Simulation summary

1. ZrNbC2 (space group R-3m), pair: Nb Zr: a learned potential, in random cells that it relaxed and DFT didn't ordering energy from a machine-learning potential, with cells relaxed by the potential rather than by DFT 14 meV/atom
2. stannite CuZn2InS4 (space group I-42m), temperature: 300, mass of: S, mass: 30.0: Boltzmann equation in r²SCAN, with S's mass set to 30 Tr(κph)/3 at T = 300 K from the phonon Boltzmann equation at the r2SCAN level, with one atomic species assigned a different mass 13.65 W/m·K, largest principal value of the r2SCAN BTE lattice thermal conductivity tensor at 300 K with the mass of one element artificially altered 13.67 W/m·K, minimum over directions of the lattice thermal conductivity κl at 300 K from r2SCAN Boltzmann transport with mass substitution on one element 13.60 W/m·K, κ_lat anisotropy ratio (max/min) at 300 K from the r2SCAN phonon BTE with mass substitution on a single element 1.00, r2SCAN BTE isotope-pure κph at T = 300 K, averaged over directions, with one element assigned a different mass 13.86 W/m·K, mean fractional linewidth ⟨Γ/ω⟩ at T = 300 K from the phonon BTE (r2SCAN, one element assigned a different mass) 1.30 %
3. BaPd2In3 (space group Cmcm): r²SCAN V/N 24 A^3/atom
4. Na2Mg2O3 (space group P21/c): HSE computed min. direct gap 4.23 eV